First-principles data

bare (110)-oriented molybdenum surface, Co atom (in C11H10Co2O5; bonded to 4 C and Co, and to Mo of the surface) of the adsorbed product of the step CCTBA → CO* + C11H10Co2O5* (CCTBA dissociates at its Co-C bond), coverage = 0.89/nm2 by r²SCAN ΔSCF on r²SCAN+rVV10 geometries (remark: not checked against measurements; the product may have lower forms; less sure for a transition metal in a compound) => core-level Co 2p3/2 binding-energy shift (relative to Co bonded to 5 C and Co in gaseous CCTBA, after adding the adsorbate-free surface's work function) -3.00 eV, initial-state part of the Co 2p3/2 shift (relative to Co bonded to 5 C and Co in gaseous CCTBA, after adding the adsorbate-free surface's work function) -0.66 eV, final-state (screening) part of the Co 2p3/2 shift (relative to Co bonded to 5 C and Co in gaseous CCTBA, after adding the adsorbate-free surface's work function) -2.34 eV
diamond cubic silicon, Sb at a substitutional site paired with As at a substitutional site, net spin moment: 0 μB for charge +2, 1 μB for charge +1 by HSE06 (remark: the pair isn't bound at some charges; such barriers missed their lab check, and real ones can be far lower) => Marcus capture barrier (electron capture at charge +2) 0.31 eV, classical capture barrier from the configuration-coordinate curves (hole capture at charge +1) 0.75 eV, Marcus capture barrier (hole capture at charge +1) 1.87 eV
hydrolysis of the Si–F bond of Si(OH)3-F in water, extra explicit H2O: 2, medium: pure water, mechanism: associative by ωB97M-V/C-PCM//B3LYP-D4 (remark: this method missed its lab check; the change with temperature is unreliable) => log10 of the Eyring rate per bond in s⁻¹ (80 °C, in pure water) -1.6, log10 of the Eyring rate per bond in s⁻¹ (160 °C, in pure water) -0.7
hydroxylated monoclinic HfO2(001) surface (7.6 bridging OH/nm²), surface O atom (bonded to 2 Hf, and to Hf of the adsorbate; 0.1 Å below the adsorbate-free surface's top heavy atom; one of 2 alike) beside the adsorbed product of the step O-H* + (O)2Hf(NMe2)2* → (O)3Hf(NMe2)* + HNMe2 (earlier: Hf(NMe2)4 binds at O-H and loses NMe2 as HNMe2, then the grafted group loses NMe2 as HNMe2 to another O-H), coverage = 0.95/nm2 by r²SCAN on r²SCAN+rVV10 geometries (remark: the product may have lower forms) => Bader charge of O (ground state) -1.29 e, Bader charge of O (with the core hole, counting its charge) -0.78 e, range of the initial-state O 1s shifts over the like atoms (highest less lowest) 0.20 eV
reaction W((CH3)3CN)2(N(CH3)2)2(g) + 12 HCOOH(g) → W(s) + 24 CO(g) + 27 H2(g) + 2 N2(g) by rev-vdW-DF2 (remark: this method missed its lab check, putting depositions too far uphill) => electronic reaction energy 35.69 eV, reaction free energy with each gas at 1 bar (200 °C) 2.95 eV, reaction free energy with each gas at 1 bar (300 °C) -2.46 eV, reaction free energy with each gas at 1 bar (400 °C) -7.91 eV
amorphous In-Zn-O with In:Zn = 1:3, Zn atom (bonded to 4 O; 2.74 Å from the defect) at interstitial H (charge +1; as a hydroxyl; nearest metals Zn at 2.2 Å, Zn at 2.3 Å, Zn at 2.5 Å, Zn at 2.7 Å and Zn at 2.7 Å) by r2SCAN (remark: not checked against measurements; a learned potential made the glass; without the cell's charged background, about 0.2 eV higher per unit of positive charge; with the core hole its sign may differ) => initial-state Zn 1s binding-energy shift (relative to its element's mean in the defect-free film) 0.05 eV, initial-state Zn 1s binding-energy shift (relative to the same atom without the defect) -0.19 eV
TS of the protolysis TiF4(g) + CH3CH2OH(g) → Ti(CH3CH2O)F3(g) + HF(g), along the singlet reaction coordinate by ωB97X-D3(BJ) => H-F distance (forming bond) 1.12 Å, H-F Mayer bond order (forming bond) 0.52
beta-gallium(III) oxide, Zr on the Ga site paired with Li on the Ga site, most stable configuration of each charge state by HSE06 (remark: its two charges lie on unlike sites or axes; not checked against measurements) => transition level above valence band (0/-1) 1.19 eV, pressure coefficient of the transition level's height above the valence band (0/-1) 14 meV/GPa, pressure coefficient of the transition level's depth below the conduction band (0/-1) 32 meV/GPa
amorphous Ga-Zn-O with Ga:Zn = 1:5, Zn atom (bonded to 4 O; 2.77 Å from the defect) at an O vacancy (charge +2; the missing O was bonded to 1 Ga and 2 Zn; nearest metals Ga at 2.4 Å, Zn at 2.7 Å, Zn at 2.7 Å, Zn at 2.7 Å and Zn at 2.8 Å) by r2SCAN (remark: not checked against measurements; a learned potential made the glass; without the cell's charged background, about 0.2 eV higher per unit of positive charge; with the core hole its sign may differ) => initial-state Zn 1s binding-energy shift (relative to its element's mean in the defect-free film) -0.36 eV, initial-state Zn 1s binding-energy shift (relative to the same atom without the defect) -0.40 eV
clean Si-Co-Si trilayer-terminated CoSi2(111), surface Co atom (bonded to 7 Si, and to Br of the adsorbate; 0.5 Å below the adsorbate-free surface's top heavy atom; one of 2 alike) beside intact adsorbed TiBr4, coverage = 0.91/nm2 by r²SCAN ΔSCF on r²SCAN+rVV10 geometries (remark: its lab check passed, but had no case like this; partly dissociated, with a bond stretched by over 18%; at best metastable, as a reacted form is lower) => core-level Co 2p3/2 binding-energy shift (relative to the substrate's own line) -0.32 eV, initial-state part of the Co 2p3/2 shift (relative to the substrate's own line) -0.13 eV, final-state (screening) part of the Co 2p3/2 shift (relative to the substrate's own line) -0.19 eV
gas-phase dissociative electron attachment e⁻ + CoCp(CO)(NCMe) → Co(CO)(NCMe)⁻ (rearranged) + Cp, NCMe: acetonitrile by r²SCAN-D4//ωB97X-D3(BJ) (remark: not checked against measurements; the double hybrid and the other functionals disagree; a ground state's spin is unsure) => thermochemical threshold energy at 0 K 2.05 eV
Pt(111) with no preadsorbed species, band of the symmetric Ru-O stretch of O bonded to Pt and Ru (one mode per cell) at the reacting site after the step RuO4 → RuO3* + O*, A_cell = 1.1 nm² by r²SCAN+rVV10 (remark: the product may have lower forms) => mean length of the stretching bonds 1.783 Å, Cartesian force constant between the bond's two atoms (along the bond) 24.4 eV/Å²
MgF2(110), reaction Mg(OH)2* → Mg vacancy + Mg(OH)2(g) at a top Mg atom (originally bonded to 5 F), A = 1.58 nm² per surface cell by ωB97M-V//r²SCAN+rVV10 (remark: not checked against measurements) => desorption energy of the etch product 6.16 eV
LaCl3(10-10), ligand transfer Cl* + H(Me2amd) → Me2amd* + HCl (Me2amd = N,N'-dimethylacetamidinate), which hands Me2amd to a top La atom (originally bonded to 8 Cl), A = 1.96 nm² per surface cell by rev-vdW-DF2//r²SCAN+rVV10 (remark: r2SCAN+rVV10 missed its lab check on barriers; a lower path may exist) => activation barrier (from the adsorbed state) 1.73 eV, transition-state energy (relative to the separated reactants) 0.38 eV, reverse barrier (from the adsorbed products) 0.07 eV, overall barrier (largest rise from any state to a later one, desorption included) 1.85 eV
HfZrO4 [Pc], W on Hf's site next to Y on Hf's site, polar orthorhombic phase, Hf and Zr in alternate (001) planes, charge 0, spin 1/2, about C1 symmetry, nucleus: Hf with 7 O at 2.08 to 2.22 Å, 3.75 Å from the atom with the most spin by r²SCAN on HSE06 geometries (remark: hardly checked against measurements for such a metal; the isotropic part lacks core polarization) => isotropic ¹⁷⁷Hf hyperfine coupling a 1.59 MHz, axial ¹⁷⁷Hf hyperfine coupling b (A∥ = a + 2b) 0.25 MHz
zinc-blende gallium(III) arsenide [F-43m, No. 216], O on the As site paired with O on the As site, charge +2, C2v symmetry, local vibrational mode: the 6th highest of 6 by r2SCAN (remark: may lie within the host's longitudinal optical band) => share of the mode's kinetic energy (on a Ga 2.03 Å from the defect's O, the lower in share of 2 such) 0.06, angle of the motion from a ⟨111⟩ direction (for one of the defect's two O) 11 degrees
AlN(10-10) slab with a single H adsorbed on every top-layer N and a single NH2 on every top-layer Al, band of the free N-H stretch of hydrogen-bonded NH2 bonded to Al (one mode per cell) at the reacting site before the step N-H* + N-Hf(NH2)3* → (N)2Hf(NH2)2* + NH3 (earlier: HfCl4 binds at N-H and loses Cl as HCl, then NH3 replaces the grafted group's Cl with NH2, releasing HCl (three times)), A_cell = 0.9 nm² by r²SCAN+rVV10 (remark: not checked against measurements) => infrared intensity (per cell, field normal to the surface) 0.0 km/mol
bare monoclinic ZrO2(-111), Si atom (bonded to 4 Cl, and to O of the surface) of intact adsorbed SiCl4, coverage 0.75 per nm² by HSE06 ΔSCF on r²SCAN+rVV10 geometries (remark: not checked against measurements; at best metastable, as a reacted form is lower) => core-level Si 2p3/2 binding-energy shift (relative to Si bonded to 4 Cl in gaseous SiCl4) -2.00 eV
AlH(CH3)* → Al(CH3)* + H* on the Al-terminated D0₂₃ ZrAl3(110) surface by r²SCAN+rVV10//rev-vdW-DF2 (remark: this method puts whole depositions too far uphill) => reaction energy (each species adsorbed separately) 0.00 eV
gas-phase abstraction Ru(MeCp)2 + NH2 → Ru(cyclo[C(CH2)CHCHCHCH])(MeCp) + NH3 by ωB97M-V//ωB97X-D3(BJ) => Eckart tunneling factor at the highest transition state (100 °C) 9.1, Eckart tunneling factor at the highest transition state (200 °C) 3.8, Eckart tunneling factor at the highest transition state (300 °C) 2.5, Eckart tunneling factor at the highest transition state (400 °C) 1.9
hafnium orthosilicate [I4_1/amd, No. 141], Pd on the Si site, dopant-favourable growth limit, (Δμ_Pd, Δμ_Si) = (-0.08, -7.1) eV with respect to the elements by r²SCAN with HSE06 band edges (remark: not converged with the cell's size; an unsure finite-size correction; not checked against measurements) => formation energy with Fermi level at valence band top (charge -4) 21.51 eV
the reaction Cu(P(CH3)3)Cp(g) + 1/3 (CH3)2NNH2(g) → Cu(s) + CpH(g) + P(CH3)3(g) + 1/3 CH3NCH2(g) + 1/6 N2(g) by optB88-vdW//rev-vdW-DF2 (remark: this method missed its lab check, putting depositions too far uphill) => electronic reaction energy -0.23 eV, reaction free energy with each gas at 1 bar (200 °C) -1.11 eV, reaction free energy with each gas at 1 bar (300 °C) -1.27 eV, reaction free energy with each gas at 1 bar (400 °C) -1.43 eV
a single Zn adatom on bare tetragonal W2N(001), of the β-Mo2N type by rev-vdW-DF2 (remark: the same calculation in r2SCAN+rVV10 missed its lab check on metal adatoms; the surface is metastable, as it has a lower form) => adsorption energy from the free atom (negative if bound) -1.589 eV
SnCl2 + Al(C2H5)3 → Sn(C2H5)Cl + Al(C2H5)2Cl (gas-phase ligand exchange) by ωB97M-V//ωB97X-D3(BJ) (remark: not checked against measurements) => transition-state enthalpy at 298 K (relative to the separated reactants, singlet path, step 2 of 2) -75.2 kJ/mol
interstitial O near the interfaces of HfO2 over SiO2 on Si(001), interface 1 (upper (001) face of Si, against SiO2), 0.6 Å deep in Si, 2 bonded Si neighbours when charged 0, 2 when charged -2 by HISS (remark: one site in one model; one charge is only metastable; its rebonding leaves an atom further out short of a bond; the defect moves or rebonds away from this site; not converged with the cell's size; its depth differs with its charge; the same calculation in HSE06 missed its lab check) => transition level above valence band of Si (0/-1) 4.10 eV, transition level above valence band of Si (0/-2) 2.84 eV
α-AlF3(11-20) slab, reaction Al(C2H5)3* → Al vacancy + Al(C2H5)3(g) at a top Al atom (originally bonded to 5 F), A = 1.39 nm² per surface cell by ωB97M-V//r²SCAN+rVV10 (remark: not checked against measurements; a state may be metastable) => desorption energy of the etch product 2.38 eV
gas-phase proton-transfer reaction SiCl(CH3)2(NH2) + NH3 → SiCl(CH3)(NH2)2 + CH4 by transition-state theory with Eckart tunneling on r²SCAN-D4//ωB97X-D3(BJ) (remark: the same calculation in ωB97M-V missed its lab check on rates) => log10 of the rate constant in cm³ molecule⁻¹ s⁻¹ (100 °C, high-pressure limit) -35.8, log10 of the rate constant in cm³ molecule⁻¹ s⁻¹ (200 °C, high-pressure limit) -31.3, log10 of the rate constant in cm³ molecule⁻¹ s⁻¹ (300 °C, high-pressure limit) -28.3, log10 of the rate constant in cm³ molecule⁻¹ s⁻¹ (400 °C, high-pressure limit) -26.1
hexagonal gallium(III) nitride, Ga vacancy defect paired with Si on the Ga site, most stable configuration of each charge state by HSE06 (remark: not checked against measurements) => relaxation volume (charge -1, Fermi level at the valence band top) -2.7 Å³, relaxation volume (charge -1, Fermi level at the conduction band bottom) -8.8 Å³, slope of the formation energy with tensile biaxial strain in the (001) plane (charge -1, Fermi level at the valence band top) 57 meV/%, slope of the formation energy with tensile strain under uniaxial stress along [100] (charge -1, Fermi level at the valence band top, minimum over orientations) -6 meV/%, slope of the formation energy with tensile strain under uniaxial stress along [100] (charge -1, Fermi level at the valence band top, maximum over orientations) 47 meV/%
(101) surface of α-cristobalite SiO2 with 4.9 Q³ silanols/nm², band of the bend of OH bonded to Si (one mode per cell) at the reacting site after the step O-Hf(C5H5)(NMe2)(OH)* + H2O → O-Hf(C5H5)(OH)2* + HNMe2 (earlier: HfCp(NMe2)3 binds at O-H and loses NMe2 as HNMe2, then H2O replaces the grafted group's NMe2 with OH, releasing HNMe2), A_cell = 1.6 nm² by PBEsol (remark: not checked against measurements; the product may have lower forms) => infrared intensity (per cell, field normal to the surface) 34 km/mol
F-bearing amorphous Al2O3, rearranged, one impact of a neutral 5 eV H atom, 0° incidence (along the normal), aimed 0.1 Å from the top Al atom, passing an F 1.3 Å above the top at 0.84 Å and an Al at the top at 0.10 Å, slab temperature 0 K, depths from the uppermost host atom, positive into the slab by r²SCAN molecular dynamics (remark: one trajectory, not a mean; a learned potential made the glass) => gain in potential energy (at 72.8 fs) 0.37 eV
Si dangling bond with three O back-bonds plus an added F atom near the interface between SiO2 and Si(110), model 2, 3.5 angstroms inside the SiO2 (amorphous) from interface 1 by r2SCAN (remark: one site in one model; the site was built around H, so may be tight; a lower structure may be missing; not checked against measurements) => binding energy (positive if bound) relative to a free F atom (charge 0 before and after) 6.75 eV, binding energy (positive if bound) relative to a free F atom (Fermi level at the VBM of Si) 6.37 eV, binding energy (positive if bound) relative to a free F atom (Fermi level at mid-gap of Si) 6.75 eV, binding energy (positive if bound) relative to a free F atom (Fermi level at the CBM of Si) 6.75 eV
hydrogen adatom on Si-terminated IrSi(011) (lattice axes b < a < c) bearing 8.9 preadsorbed I atoms per square nanometre, lateral cell area: 1.57 nm² by RPBE//rev-vdW-DF2 (remark: the same calculation in rev-vdW-DF2 missed its lab check on clean surfaces) => formation energy (against H2(g)) -0.27 eV, change in adsorption energy from the clean surface (positive if weaker) -0.04 eV